DFT results

With DFT (LDA), we obtain for CaTiO3 (perovskite, 8 f.u. cell, 1 Sr in place of Ca, 1 Zr in place of Ti) (single SQS, relaxed to zero stress) (remark: not checked against measurements; the perovskite cell's tilts and polarity may come from its cation order) a ΔE vs. 0.875 CaTiO3 (perovskite) + 0.125 SrZrO3 (perovskite) of 65.0 meV per formula unit.